Cl_O in amorphous In-Ga oxide (In:Ga = 1:5) was studied in hybrid DFT (HSE06) (remark: a learned potential made the glass; not checked against measurements; the sites that gave a value needn't be typical), where its standard deviation over sites of the Fermi level, counted upwards from the conduction band minimum, at which the ion takes two electrons and parts into a neutral O vacancy and a distant ion (charge +1) equals 0.30 eV.
the Cl_O defect in a-In-Ga-Zn-O with a cation ratio of In:Ga:Zn = 4:2:3 was studied in DFT (r2SCAN) (remark: a learned potential made the glass; not checked against measurements; some of the neutral vacancies are shallow in r2SCAN, and may ionise in a larger cell), where its standard deviation over sites of the Fermi level, counted upwards from the conduction band minimum, at which the ion takes two electrons and parts into a neutral O vacancy and a distant ion (charge +1) equals 0.21 eV.